{"compound": "C4H5CuN2S3", "space_group": "P21/c", "method": "r2SCAN+SOC", "r2SCAN gap with the coupling [eV]": 1.91}
{"compound": "InMo3Se3", "space_group": "P63/m", "method": "r2SCAN+rVV10", "interband ε2 (0.5 eV)": 0.01, "interband ε2 (0.75 eV)": 0.03, "interband ε2 (1 eV)": 0.62, "interband ε2 (1.25 eV)": 0.87, "interband ε2 (1.5 eV)": 5.8, "interband ε2 (2 eV)": 11}